Simulation summary

r2SCAN run on Ga₂Rh₄La₃(010) slab [C2/m], d_slab = 8.4 Å finished: work function = 3.2 eV
r2SCAN run on Nb₆CN₂, (10-10) film, ~9 Å thick, indexed on the ordered crystal's axes, outermost Nb replaced by Ti finished: work function = 3.0 eV
HSE06 run on ZnCo₂Hf₂(100) slab [Immm], d_slab = 8.0 Å finished: work function = 4.3 eV
r²SCAN+D4 run on La₅PSb₄(110) slab [I4/mmm], d_slab = 12.7 Å finished: work function = 3.9 eV
N12 run on Rh₄Ir(101̄1) slab [R3̄m], d_slab = 9.3 Å finished: work function = 4.6 eV
HSE06 run on AlIrSc₂(110) slab [P4/mmm], d_slab = 7.0 Å finished: work function = 4.1 eV
PBEsol run on RuTa₂Si₂(001) slab [C2/m], d_slab = 7.9 Å finished: work function = 4.3 eV
LDA run on MoTa, (001) film, approximately 11 Å thick, {110} in cubic notation finished: work function = 4.9 eV
r2SCAN run on Mg4Au3As [R-3m], (10-10) surface, 4.0 Å film finished: work function = 4.1 eV
HSE06 run on WTa₃Se₈, neutral Se vacancy (site 3 of 4) in a sheet, simulation box of 36 atoms (remark: doubtful: a label or description may not fit the structure that was computed) finished: work function = 5.6 eV
PBEsol run on Hg₂Rb₄O(110) slab [C2/m], d_slab = 4.1 Å finished: work function = 2.3 eV
LDA run on TiSiGe(001) slab [P2/c], d_slab = 8.4 Å finished: work function = 4.5 eV